r2SCAN+U predicts that Ba2FeCrO5 (space group P-3m1) has a largest atom-resolved magnetic moment of 3.64 μ_B, a magnetization of 0.00 T and a FM stabilisation energy against the most favourable competing order of -140 meV per magnetic atom.

r2SCAN gives Mn3H2 (space group Cmcm) an enthalpy of formation of -0.06 eV atom⁻¹.

r2SCAN+rVV10 predicts that WMoO5 (space group P-1) has a density ρ of 7.48 g cm⁻³, an E_hull (compound itself excluded from the hull) of 24 meV atom⁻¹, a cohesive energy Ec of 6.33 eV atom⁻¹ and a density of states at the Fermi level of 0.16 per eV per atom.

r2SCAN gives LaNiMn2N3 (space group P212121) a magnetic moment per atom of 0.00 Bohr magnetons per atom.

r2SCAN predicts that CoAgGe (space group P21/m) has an enthalpy of formation of -0.02 eV atom⁻¹.

r2SCAN predicts that the (111) surface of Fe3Ge (space group Pm-3m) has a work function of 4.65 eV.

r2SCAN+rVV10 predicts that BiOS (space group Cmce) has a density ρ of 7.86 g cm⁻³, an E_hull (compound itself excluded from the hull) of 115 meV atom⁻¹ and a cohesive energy Ec of 3.71 eV atom⁻¹.

r2SCAN predicts that Ba3Sr2LaTi6H6O12 (space group P-6m2) has an enthalpy of formation of -2.46 eV atom⁻¹.